Simulation summary

Compound	System	Theory	Remark	Result
a free-standing (100) film of 5 cation layers cut from non-polar orthorhombic (Pbcn) Hf0.5Zr0.5O2	indexed on a 4.9 × 5.7 × 5.2 Å cell, Hf and Zr in alternate planes, bare	r²SCAN+rVV10	not checked against measurements	mean bond length in cation layer 1 (counted from the surface, mean of both faces) 2.018 Å; mean bond length in cation layer 2 (counted from the surface, mean of both faces) 2.090 Å; mean bond length in cation layer 3 (counted from the surface, mean of both faces) 2.089 Å
a free-standing (101) film of 8 cation layers cut from polar orthorhombic (Pca21) HfO2	polar axis c, with 1 × (O added as a peroxide) on each face per 36 Å² cell	r²SCAN+rVV10	not checked against measurements; it may have no barrier to the lower form; only metastable	mean bond length in cation layer 1 (counted from the polarization's positive face) 2.069 Å; mean bond length in cation layer 2 (counted from the polarization's positive face) 2.107 Å; mean bond length in cation layer 3 (counted from the polarization's positive face) 2.128 Å; mean bond length in cation layer 4 (counted from the polarization's positive face) 2.115 Å; mean bond length in cation layer 5 (counted from the polarization's positive face) 2.111 Å; mean bond length in cation layer 6 (counted from the polarization's positive face) 2.136 Å
unsupported (110) nanosheet comprising 6 cationic layers of t-ZrO2 (P42/nmc)	indexed on a 3.6 × 3.6 × 5.2 Å cell, at -3% biaxial strain, bare	r²SCAN+rVV10	not checked against measurements; it may have no barrier to the lower form; only metastable	mean bond length in cation layer 1 (counted from the surface, mean of both faces) 2.059 Å; mean bond length in cation layer 2 (counted from the surface, mean of both faces) 2.138 Å; mean bond length in cation layer 3 (counted from the surface, mean of both faces) 2.151 Å